First-principles data

Formula & Case & Functional & Remark & NQCC C_Q for ¹⁷O [MHz] \\
\hline
amorphous InGaZnO4 (cooled at 270 K/ps) & O atom (bonded to 1 Ga and 3 Zn; 2.95 Å from the defect) at an O vacancy holding one H (charge +1; as H on metal; the missing O was bonded to 1 In, 1 Ga and 2 Zn; nearest metals Zn at 1.6 Å, In at 2.2 Å, Zn at 2.6 Å, Ga at 3.1 Å and In at 3.4 Å) & HSE06 on r2SCAN geometries & such values missed their lab check; a learned potential made the glass; includes a lasting rearrangement of the glass; the sign means little, as η is near 1 & -3.34 \\